DFT results

a-SiCN:H with 21 at.% H (modeled as Si46N32C26H28), reaction Si-H + H2O → Si-OH + H2 of one molecule with one Si-H bond, at one 1.48 Å bond picked as typical, with the attacked Si bonded to 1 H, 1 N and 2 C, and the leaving H to 1 Si, with the molecule beside it, before it reacts
functional: r2SCAN+rVV10
remark: the glass is a bond-switching model
separation between the Si under attack and the departing H: 1.48 angstrom
distance of the molecule's oxygen atom from the attacked silicon atom: 4.12 angstrom
distance between the attacking molecule's oxygen and the transferring hydrogen: 0.98 angstrom
separation between the leaving and transferred hydrogen atoms: 2.94 angstrom

zincblende Ge0.5Si0.5, point defect Fe(i), ordered structure, neutral charge state, 2 unpaired electrons
functional: PBEsol (partly with r2SCAN force constants) + T-matrix and Boltzmann transport
remark: the same calculation in r2SCAN missed its lab check; leaves out scattering by the defect's spin or reorientation; from a small supercell, whose images affect the defect strongly; the real, disordered material conducts heat much less well
phononic thermal conductivity at 300 K with 1 × 10¹⁷ defects per cubic centimeter: 109 W/mK
κ_lat(300 K) at a defect concentration of 1×10¹⁸ cm⁻³: 108 W/mK
phonon contribution to the thermal conductivity at 300 K with 1 × 10¹⁹ defects per cm³: 99.5 W/mK
300 K lattice thermal conductivity at a defect density of 1E20 cm-3: 64.5 W/mK
lattice thermal conductivity at 300 K for a defect concentration of 1 × 10²¹ cm⁻³: 26.5 W/mK

Na–Re pair (neutral atoms, isolated), lowest electronic state found, relative to the separated-atom limit
functional: scalar-relativistic CCSD(T)
remark: not checked against measurements; lacks spin-orbit coupling, which matters here
potential energy of interaction with the atoms 1.5 Å apart: 13.13 eV
potential energy of interaction with the atoms 1.6 Å apart: 9.335 eV
potential energy of interaction with the atoms 1.8 Å apart: 4.921 eV
potential energy of interaction with the atoms 2 Å apart: 2.531 eV
potential energy of interaction with the atoms 2.6 Å apart: 0.238 eV

Ge/Ti co-substituted Hf0.5Zr0.5O2 (monoclinic, P21/c) with cation fractions of 6.25% and 6.25%, respectively, no applied stress, one SQS realization with cell contents Hf14Zr14Ge2Ti2O64
functional: r2SCAN+rVV10
effective coordination number of germanium: 5.4
mean interatomic distance from Ge to its bonded neighbors: 1.910 angstrom
effective coordination number of hafnium: 6.6
mean interatomic distance from Hf to its bonded neighbors: 2.121 angstrom
effective coordination number of zirconium: 6.5
mean interatomic distance from Zr to its bonded neighbors: 2.124 angstrom

amorphous Al2O3 with 7.2 OH/nm², reaction SiCl4 → SiCl3* + Cl*, simulation cell cross-section 1.11 nm²
functional: rev-vdW-DF2//r2SCAN+rVV10
remark: not checked against measurements; a product has no bond to the surface, and might desorb; one patch of a glass that a learned potential made; other bonds change too; the slab has a lower form
reaction energy to the adsorbed products relative to the separated reactants (annealed surface): -0.89 eV

aqueous B-O scission with OH⁻ as the etching species (B(OH)2-OB(OH)2 cluster for B2O3), with 3 extra explicit water molecules and 1 M etchant, via an associative route
functional: ωB97M-V/SMD//B3LYP-D4
remark: this method missed its lab check
free energy of activation ΔG_act (25 °C, max. rise from reactants or any prior minimum): 43.5 kJ mol⁻¹
log10 of the Eyring rate constant per bond (s⁻¹) at 25 °C and 1 M etchant: 5.2

Co at the coincidence boundary between Ru (0001) and trigonal α-quartz SiO2 (0001) terminated by O, lowest-energy interstitial site, 1 solute per 0.82 nm², 13:4 surface-cell coincidence, twist 13.9°, SiO2 strain -0.9% and -0.9%
functional: DFT (r2SCAN)
remark: not checked against measurements; an idealized interface, with no sites tried inside the SiO2
dopant or impurity segregation energy, bulk Ru substitutional site as zero (negative if trapped): -0.65 eV

oxygen vacancy in 5:1:3 amorphous In-Ga-Zn oxide (In:Ga:Zn cation ratio), 168-atom supercell, sample 4
functional: HSE06 (relaxed in HSE06) + transition-state theory with r2SCAN prefactors
remark: a learned potential made the glass; not checked against measurements; corrected for the glass's own relaxation
activation energy Ea for diffusion of the defect with charge +2 between 100 and 400 °C: 1.74 eV
lg(D0 / cm² s⁻¹), charge state +2, Arrhenius fit over 100–400 °C: -1.2

Cl atom transfer from adsorbed SiClF to the Si-terminated (112) surface of tetragonal MoSi2, leaving SiF*
functional: rev-vdW-DF2
remark: not checked against measurements; the surface itself rearranges
reaction energy for separately adsorbed reactants and products: -0.19 eV

a Ga dangling bond (backed by three N) near the interface of Al2O3 on Al0.25Ga0.75N(0001), 0.9 Å into the Al0.25Ga0.75N from interface 1, the Ga face, (0001), of Al0.25Ga0.75N against Al2O3, total charge 0, reaction: Ga-H + H′2 → Ga-H′ + HH′
functional: r2SCAN+rVV10
remark: one path at one site in one model; not checked against measurements
reactant-state energy measured from the neutral passivated site and a gas-phase H2 molecule at infinite separation: 0.77 eV
saddle-point energy measured from the neutral passivated site and a gas-phase H2 molecule at infinite separation: 1.87 eV
FS energy vs. lone neutral passivated center and H2(g): 0.40 eV

amorphous form of InGaZnO4, O atom (bonded to 2 In and 1 Ga at 1.82 to 2.20 Å), pristine, quenched model 2
functional: DFT (r2SCAN)
remark: such values missed their lab check; a learned potential made the glass
C_Q (e²qQ/h) of ¹⁷O: 4.58 MHz
asymmetry ηQ of the quadrupole coupling tensor: 0.87

germanium, Na(i) diffusion, path: the lowest for long-range travel, charge +1
functional: hybrid DFT (HSE06)
remark: the same calculation in r2SCAN missed its lab check
migration volume (positive if pressure raises the barrier): 4.5 Å3
dE_m/dε for in-plane biaxial strain, (001) plane (ε > 0 in tension): -27 meV/%
lower limit over orientations of the slope of hopping barrier versus tensile strain, uniaxial loading along [110]: -43 meV/%
maximum strain derivative of the migration barrier over orientations, uniaxial stress along [110] (tensile strain positive): 17 meV/%